With r2SCAN+rVV10, we obtain for a 6-atom Ir cluster on a single sheet of h-BN (lowest flat-lying form) (remark: the flat form isn't level) a min. d(Ir–Ir), intracluster of 2.39 Å, a shortest distance to a surface B atom of 2.31 Å, a net Bader charge of the cluster of 0.03 e, a cluster net spin magnetic moment from Hirshfeld analysis of 6.0 μ_B and an adhesion energy from a single-point free-cluster reference at the supported geometry (positive if bound) of 1.99 eV.